DFT results

model native oxide of W (amorphous WO3, 4.1 OH per nm²) bearing O-MoOCl3* from O-H* + MoOCl4 → O-MoOCl3* + HCl, H2 adsorbed, 1.46 nm² supercell
functional: transition-state theory on r2SCAN+rVV10
remark: not checked against measurements; one patch of a glass that a learned potential made; the precursor's own reaction is doubtful; the reference surface relaxed to a lower form
Arrhenius Ea for molecular desorption at 250 °C: 0.02 eV
log10 of the frequency factor for molecular desorption in s⁻¹ at 250 °C: 12.9
log10 of the rate constant for non-dissociative desorption in s⁻¹ at 150 °C: 12.7
log10 of the rate constant for non-dissociative desorption in s⁻¹ at 250 °C: 12.8
log10 of the rate constant for non-dissociative desorption in s⁻¹ at 350 °C: 12.8
log10 of the rate constant for non-dissociative desorption in s⁻¹ at 450 °C: 12.8

hydroxylated monoclinic HfO2(-111), with 2.3 terminal OH and 2.3 bridging OH per nm², reaction [C6H6N]* + HfCl4 → Cl* + [C6H6N]HfCl3 at a full inhibitor layer of aniline (bound by aniline + OH* → C6H6N* + H2O; 4.6 per nm²), less one molecule per cell,, 1.31 nm² cell, gas at 10 Pa
functional: transition-state theory on HSE06-D3(BJ)//r2SCAN+rVV10
remark: not checked against measurements; with estimated vibrations
Arrhenius activation energy for product desorption into the gas phase at 250 °C: 1.35 eV
log10 of the desorption rate constant of the gaseous product in s⁻¹ at 250 °C: 6.9

amorphous SiO2 film surface with an areal OH density of 4.1/nm², reaction O-H* + Ru(EtCp)2 → O-Ru(EtCp)* + EtCpH (Ru(EtCp)2 = bis(ethylcyclopentadienyl)ruthenium) at a full inhibitor layer of (dimethylamino)dimethyl(octyl)silane (bound by SiMe2(nOct)(NMe2) + H* → SiC10H23* + C2H7N; 2.8 per nm²), less one molecule per cell,, lateral cell area 1.45 nm², under 10 Pa of gas
functional: transition-state theory on optB88-vdW//r2SCAN+rVV10
remark: not checked against measurements; one patch of a glass that a learned potential made; the reference layer relaxed to a lower form; the separated products may be too high; the slab has a lower form; with estimated vibrations
Arrhenius activation energy for product desorption into the gas phase at 250 °C: 1.04 eV
log10 of the desorption rate constant of the gaseous product in s⁻¹ at 250 °C: 10.5

bare copper(110), reaction MoCl5 → MoCl4* + Cl* at a full inhibitor layer of butanethiol (bound by BuSH → C4H9S* + ½ H2; 5.6 per nm²), less one molecule per cell,, 1.08 nm² supercell
functional: rev-vdW-DF2//r2SCAN+rVV10
remark: not checked against measurements; the inhibitors move aside, over an unknown barrier; the top may be a constrained point on the way into the layer
transition-state energy relative to the separated reactants: -0.87 eV
shift of the transition-state energy by the inhibitor, inhibited less uninhibited surface, each at its best site: 2.76 eV

a-Si3N4 slab terminated by NH2 (4.3 nm⁻²) and NH (4.3 nm⁻²), reaction N-H* + Hf(NMe2)4 → N-Hf(NMe2)3* + HNMe2 (Hf(NMe2)4 = tetrakis(dimethylamido)hafnium) at a full inhibitor layer of octylphosphonic acid (bound by OctPO3H2 + NH2* → PC8H18O3* + NH3; 4.3 per nm²), less one molecule per cell,, lateral cell area 1.16 nm², under 10 Pa of gas
functional: transition-state theory on r2SCAN+rVV10
remark: not checked against measurements; from a constrained structure, not a true saddle; its edge-sharing tetrahedra may be unusually reactive; one patch of a glass that a learned potential made; the final products' energy is unknown; the reference layer relaxed to a lower form; the slab has a lower form; with estimated vibrations
log10 of the net rate per site in s⁻¹ at 150 °C, ignoring competing reactions: -59.6
log10 of the net rate per site in s⁻¹ at 250 °C, ignoring competing reactions: -49.5
log10 of the net rate per site in s⁻¹ at 350 °C, ignoring competing reactions: -42.6

(2×2) oxygen-covered Ru(0001) surface (¼ ML in threefold hcp sites), reaction HfCl4 → HfCl3* + Cl* at a full inhibitor layer of butanethiol (bound by BuSH → C4H9S* + ½ H2; 5.7 per nm²), less one molecule per cell,, 1.76 nm² supercell
functional: optB88-vdW//r2SCAN+rVV10
remark: not checked against measurements; the inhibitors move aside, over an unknown barrier; the reference layer relaxed to a lower form
reaction energy from the separated reactants to the adsorbed products: -0.40 eV

bare W(110), MoOCl4 adsorbed on a full inhibitor layer of aniline (bound by aniline → C6H6N* + ½ H2; 2.7 per nm²), 1.48 nm² cell
functional: r2SCAN+rVV10
remark: not checked against measurements; the inhibitors move aside, over an unknown barrier
molecular adsorption energy (negative if bound): -3.51 eV

bare cobalt(0001), reaction C6H17N2Si* → CH2* + C5H15N2Si* at a full inhibitor layer of bis(dimethylamino)dimethylsilane (bound by SiMe2(NMe2)2 → SiC6H17N2* + ½ H2; 0.7 per nm²), 1.47 nm² supercell
functional: r2SCAN+rVV10
remark: this method missed its lab check on layers' densities and losses
activation energy: 0.26 eV

TiN(111) slab with F adatoms filling all the positions that would continue the N sublattice, reaction F* + HfCp(NMe2)3 → NMe2* + Hf(C5H5)F(NMe2)2 (HfCp(NMe2)3 = (cyclopentadienyl)tris(dimethylamido)hafnium), 0.93 nm² supercell
functional: r2SCAN+rVV10
remark: a structure isn't fully relaxed; crowded by its periodic images
zero-point vibrational energy (ZPVE) correction to the transition-state energy vs separated reactants: 0.11 eV

Si0.5Ge0.5(100) surface in which each Si–Ge dimer has OH on Si and H on Ge, with the OH alternating between the two sides of the row, reaction Ge-H* + MoCl5 → Ge-MoCl4* + HCl at a full inhibitor layer of (dimethylamino)trimethylsilane (bound by SiMe3(NMe2) + H* → SiC3H9* + C2H7N; 3.3 per nm²), lateral cell area 1.22 nm², under 10 Pa of gas
functional: transition-state theory on optB88-vdW//r2SCAN+rVV10
remark: not checked against measurements; an electron may have moved between the precursor and the surface; from a constrained structure, not a true saddle; one random arrangement of the alloy; with estimated vibrations
log k (base 10, k in s⁻¹) for the surface reaction from the adsorbed state at 400 °C: -18.2

bare molybdenum(110), reaction MoCl5 → MoCl4* + Cl* at a full inhibitor layer of hexanethiol (bound by HexSH → C6H13S* + ½ H2; 5.9 per nm²), 1.54 nm² supercell
functional: optB88-vdW//r2SCAN+rVV10
remark: not checked against measurements; the inhibitors move aside, over an unknown barrier; the top may be a constrained point on the way into the layer
transition-state energy relative to the separated reactants: 1.40 eV

bare WC(0001), ending in W, reaction [C6H5N]H* + Hf(NMe2)4 → [C6H5N]Hf(NMe2)3* + HNMe2 (Hf(NMe2)4 = tetrakis(dimethylamido)hafnium) at a full inhibitor layer of aniline (bound by aniline → C6H6N* + ½ H2; 3.4 per nm²), 0.88 nm² cell, gas at 10 Pa
functional: transition-state theory on optB88-vdW//r2SCAN+rVV10
remark: not checked against measurements; crowded by its periodic images; the layer has a lower form; with estimated vibrations
log10 of the net rate per site in s⁻¹ at 150 °C, ignoring competing reactions: 4.0
log10 of the net rate per site in s⁻¹ at 250 °C, ignoring competing reactions: 2.4
log10 of the net rate per site in s⁻¹ at 350 °C, ignoring competing reactions: 0.9